According to PBE, AlB3N4 [Amm2] has a formation enthalpy of -0.9 eV/atom.